monoclinic GeSi9C2 (Cm, monoclinic), +3% biaxial strain in the (010) plane by DFT-PBEsol → theoretical band gap 0.0 eV
orthorhombic TaNb3N4 (Pmm2, orthorhombic) by LAK → theoretical band gap 0.7 eV